DFT results

We ran r2SCAN meta-GGA on Al3NiPtRu (space group P4mm) and found that its density of states within about 0.2 eV of the Fermi level is 0.272 states/eV per atom.
When Sc2Y2CSb2 (space group I4/mmm) is calculated with HSEsol, the density of states within about 0.2 eV of the Fermi level is 0.774 states/eV per atom.